Sc2Cu2GeSn [P3m1] | HSE06 | volume: 17.8 Å³/atom
Z phase (NbCrN), +1% uniaxial strain along [001] | r²SCAN+SOC | mean density of states in a window of roughly ±0.2 eV centred on E_F: 0.360 states/eV per atom | elastic strain energy: 1.556 meV atom⁻¹ | uniaxial normal stress (compression negative): 4.332 GPa
MgSc2CAs [P4/mmm], on the lattice of MgSc2CSb | HSE06 | mean density of states in a window of roughly ±0.2 eV centred on E_F: 0.334 states/eV per atom
orthorhombic Sc2TiNb3Mo3Ga3 [Cmm2] | r2SCAN | average distance between Sc and its 14 nearest neighbours: 3.020 Å
trigonal ZrAg5O3 [P31m] | LDA | mean density of states in a window of roughly ±0.2 eV centred on E_F: 0.152 states/eV per atom
Fe2Se3 [R-3c] | PET-OMat-S (machine-learned potential) | volume: 16.3 Å³/atom
cubic PdIn [Pm-3m], -1% biaxial strain in the (111) plane | PET-MAD-S 1.6 (machine-learned potential) | elastic strain energy: 2.309 meV atom⁻¹ | average of the two in-plane principal stresses (tension taken as positive): -2.090 GPa
tetragonal HfPtAgCu [I-4m2] | PBEsol (remark: without LO-TO splitting) | top zone-centre optical mode: 176 cm⁻¹